clean Ru(0001) surface, band of the bend of CH bonded to two C and Ru (mixed with the skeletal bend at Ru bonded to 10 C; skeletal bend at CH bonded to two C and two Ru; the 6th highest in wavenumber of 6 such; one mode per cell) at the reacting site after the step RuCp2 → C10H9Ru* + H* (RuCp2 dissociates at a C-H bond of a ring), 1.0 nm² cell by r²SCAN+rVV10 (remark: the product may have lower forms) -> assigned motion's contribution to the vibrational band 24 %
bare Ir(111), band of the bend of CH bonded to two C, Ir and Ru (the 2nd highest in wavenumber of 3 such; one mode per cell) at the reacting site after the step Ru(EtCp)2 → C14H17Ru* + H* (Ru(EtCp)2 dissociates at a C-H bond of an ethyl's CH3), 1.0 nm² cell by r²SCAN+rVV10 (remark: the product may have lower forms) -> assigned motion's contribution to the vibrational band 58 %
α-cristobalite SiO2(101) with a trimethylsiloxy grafting density of 2.4 nm⁻² and 2.4 OH groups per nm², band of the rock of CH3 bonded to Si (mixed with the Si-C stretch of CH3 bonded to Si; the 3rd highest in wavenumber of 3 such; one mode per cell) at the reacting site before the step O-H* + HfCl4 → O-HfCl3* + HCl, 1.6 nm² cell by r²SCAN+rVV10 (remark: one of several forms of this termination) -> assigned motion's contribution to the vibrational band 54 %
β-Si3N4(0001) surface terminated with 6.0 NH2 and 6.0 NH per nm², band of the rock of NH2 bonded to Si (the 2nd highest in wavenumber of 3 such; one mode per cell) at the reacting site after the step N-HfCl(NH2)2* + NH3 → N-Hf(NH2)3* + HCl (earlier: HfCl4 binds at N-H and loses Cl as HCl, then NH3 replaces the grafted group's Cl with NH2, releasing HCl (twice)), 1.5 nm² cell by r²SCAN+rVV10 (remark: the product may have lower forms) -> assigned motion's contribution to the vibrational band 64 %